Compound & Case & Functional & Remark & Core-level Fe 2p3/2 binding-energy shift (relative to Fe bonded to 10 C in gaseous FeCp2) [eV] \\
\hline
α-cristobalite SiO2(101) with 4.9 single silanols per nm² & Fe atom (in FeHO; bonded to O, and to 2 O of the surface) of the adsorbed product of the step O-Fe(C5H5)* + H2O → O-Fe(OH)* + CpH (earlier: FeCp2 binds at O-H and loses Cp as CpH), coverage 0.61 per nm² & PBEsol ΔSCF on r2SCAN+rVV10 geometries & not checked against measurements; the product may have lower forms; less sure, as electrons probably drifted into a level that the hole pulls down; about the mean of a spin-split line; functionals disagree widely; less sure for a transition metal in a compound & 1.97 \\